Computed values

With HISS, we obtain for N on Si's site with added H near the interface of SiO2 on Si0.75Ge0.25(001) strained to Si (2.4 Å into the Si0.75Ge0.25 from interface 1) (remark: one site in one model; includes a wider rearrangement of the stack; not checked against measurements) a ΔE_rxn for passivation at E_F = (E_C + E_V)/2 of Si₀.₇₅Ge₀.₂₅ (molecular H₂ reservoir, negative = exothermic) of -0.15 eV.
With HSE06, we obtain for the Al_Si–H complex near the interface between SiO₂ and the polar faces of 4H-SiC (3.2 Å into the 4H-SiC from interface 1, the Si face, (0001), of 4H-SiC against SiO2) (remark: one site in one model; not checked against measurements) a reaction energy ΔE for passivation with H₂ molecules as the atom reservoir (ΔE < 0 if exothermic, E_F at midgap in 4H-SiC) of 0.73 eV.